{"formula": "ferroelectric orthorhombic hafnium oxide", "case": "Mg at the Hf position complexed with N at the O position, in its lowest form at each charge", "xc": "hybrid DFT (HSE06)", "remark": "not checked against measurements", "defect relaxation volume in charge state +3 at E_F = E_VBM [Å^3]": 7.7, "relaxation volume ΔV_rel of the +3 charge state, Fermi energy at the conduction band edge [Å^3]": 11.9, "slope of defect formation energy vs. (001) biaxial tensile strain, charge state +3, Fermi level at VBM [meV/%]": -114, "formation energy change per unit tensile strain under [100] uniaxial stress, q = +3, E_F at the valence band maximum [meV/%]": -63}